Calculated properties

Crystal; Space group; Case; Method; Remark; Result
wurtzite GaN; P63mc, No. 186; N_i-Mn_Ga pair, charge 0, spin 5/2, about C1 symmetry, nucleus: Ga with 4 N at 1.92 to 1.96 Å, 3.13 Å from the atom with the most spin; DD-PBE0 on HSE06 geometries; "a state with opposed spins is lower; not HSE06's ground state; the sign means little, as η is near 1"; ⁶⁹Ga nuclear quadrupole coupling eQV_zz/h -7.37 MHz
beta-Ga2O3; C2/m; Li on Ga's site next to Si on Ga's site, charge 0, spin 1/2, on the Ga site with 4 O at a mean 1.84 Å and the Ga site with 4 O at a mean 1.84 Å, about C1 symmetry, nucleus: Ga with 4 O at 1.83 to 1.86 Å, 3.3 Å from the atom with the most spin; DD-PBE0 on HSE06 geometries; -; "⁶⁹Ga nuclear quadrupole coupling eQV_zz/h 16.5 MHz; Voronoi atomic spin population ρ -0.002 electrons"
rutile SnO2; P42/mnm, No. 136; Ta_Sn-Ga_Sn pair, charge +1, spin 1/2, about Cs symmetry, nucleus: Ga with 5 O at 1.94 to 2.16 Å, part of the defect, 2.16 Å from the atom with the most spin; PBEsol on HSE06 geometries; -; "⁶⁹Ga nuclear quadrupole coupling eQV_zz/h 19.7 MHz; Voronoi atomic spin population ρ -0.006 electrons"